{"formula": "isolated Ru atom adsorbed on Cu(100) covered by two pseudomorphic Ni overlayers", "xc": "r2SCAN+rVV10", "remark": "this method missed its lab check on metal adatoms; the added element's arrangement is assumed", "adatom adsorption energy E_ads (gas-phase atom as zero, negative if bound) [eV]": -5.364}